Computed values

formula & symmetry & system & theory & remark & result \\
\hline
Zn3TeSe2 & Cc & Cu on Zn's site & r2SCAN+rVV10, against HSE06's band edges & - & acceptor ionization energy ΔE_A from the valence band edge 0.84 eV; deepest defect energy level (above the VBM or below the CBM, whichever is closer) 0.84 eV; defect luminescence band maximum 1.27 eV; classical energy barrier to non-radiative capture at the defect 2.44 eV \\
YCoGe & Pnma & - & r2SCAN+rVV10 & - & E_f -0.6 eV/atom \\
AgPrAsP & #62 & - & r2SCAN+rVV10 & - & mass density 6.99 g cm⁻³; energy relative to competing phases 2 meV atom⁻¹; N(E_F) 0.10 per eV per atom \\
brucite Mg(OH)2 & P-3m1 & scheme: MBD-FI, parts: layers & HSE06+TS (on r2SCAN+rVV10's structures) & - & exfoliation energy per unit area (HSE06+TS-vdW) 51.3 meV Å⁻² \\
AgRh24Co23As24 & #6 & - & r2SCAN & - & mass density 10.12 g cm⁻³; energy relative to competing phases 136 meV atom⁻¹; E_coh per atom 4.55 eV/atom; N(E_F) 0.52 per eV per atom \\
PbY4S2 & #63 & - & r2SCAN & - & cell volume per atom 25 A^3/atom \\
Ca2MnSi2O7 & P-421m & - & HSE06 & - & E_f -2.9 eV/atom \\
Sr5Ti2N6 & P-1 & - & r2SCAN & - & E_f -1.3 eV/atom \\
Co2NdBaO5 & #47 & - & r2SCAN & - & mass density 6.77 g cm⁻³; energy relative to competing phases 14 meV atom⁻¹; N(E_F) 0.16 per eV per atom \\
Al3AgAs2Te2 & #35 & - & HSE06 & - & calculated smallest direct band-gap energy E_g,dir 1.57 eV \\
Zr5Si3B & #193 & - & r2SCAN & - & E_f -0.9 eV/atom \\
Ba2DyBiO6 & Fm-3m & - & HSE06 & 4f levels left out & calculated band gap E_g 3.8 eV \\
Ta2BS & #194 & - & r2SCAN+rVV10 & - & mass density 12.07 g cm⁻³; energy relative to competing phases 14 meV atom⁻¹; E_coh per atom 7.48 eV/atom; N(E_F) 0.28 per eV per atom \\
Bi3Ga4As & #215 & (1 1 0) surface plane & RPBE & on the Ga2BiAs side of (110), C next to Ga, O to Bi and Ga & activation barrier E_a for dissociating gaseous CO2 on the surface, calculated with the RPBE functional 1.802 eV; E_TS for CO2 dissociation in RPBE 1.80 eV \\
RhBa & #164 & - & r2SCAN & - & cell volume per atom 38 A^3/atom \\
Cu3Ti5 & #123 & - & r2SCAN+rVV10 & - & calculated band gap E_g 0.0 eV \\
SnGa2Nb5 & #69 & - & r2SCAN & - & mass density 8.53 g cm⁻³; energy relative to competing phases 8 meV atom⁻¹; E_coh per atom 5.50 eV/atom; N(E_F) 0.67 per eV per atom \\
GaCdCuS3 & #20 & - & r2SCAN & - & clamped-ion permittivity ε_∞ computed with the r2SCAN functional 6.92 \\
Cu2CaO2 & #141 & - & r2SCAN & - & bulk elastic modulus 92 GPa \\
Ca2BiScO6 & P21/c & - & HSE06 & - & calculated band gap E_g 3.9 eV \\
Ti5Zn16Ge3O32 & #12 & no spin & r2SCANh & - & calculated band gap E_g 2.9 eV \\
scheelite-type thorium germanate & - & - & a fit to the RPA's screening (on r2SCAN's bands) & - & range-separation parameter 1.44 Å⁻¹ \\
ordered Mg0.5Hg0.5S & #115 & - & r2SCANh & - & calculated band gap E_g 2.1 eV \\
CrCu7Sr16O28 & #1 & - & r2SCAN+U & - & mass density 5.37 g cm⁻³; energy relative to competing phases 39 meV atom⁻¹ \\
cryolite-type Na3YF6 & P21/c & - & r2SCAN+rVV10, with faces that a learned potential relaxed and DFT didn't & - & E_f (5 nm NP, from slabs relaxed by MLIP, not DFT) -3.501 eV/atom \\
CdCu2SiSeS3 & #8 & (0 1 0) surface plane & the study of adsorption in HSE06 (starting from r2SCAN's structures) & at this coverage & E_ads(H) from HSE06 0.74 eV \\
HfAg3F7 & #8 & - & r2SCAN+rVV10 & - & net magnetic moment μ 0.0 μB/atom \\
Mg3WO6 & P21/c & - & r2SCAN+rVV10 & - & cell volume per atom 10 A^3/atom \\
tetradymite-type Bi2Te2Se & R-3m & - & optB88-vdW & - & net magnetic moment μ 0.0 μB/atom \\
Bi2SnZn & #122 & neutral missing zinc atom (v_Zn), Zn-rich & r2SCAN & - & formation energy 0.5 eV \\
Ge38BiSb7I8 & #146 & - & HSEsol & - & cell volume per atom 24 A^3/atom \\
Mn3Fe2Ge3 & P63/mcm & (10-10) surface & r2SCAN & - & surface energy γ 1.3 J m-2 \\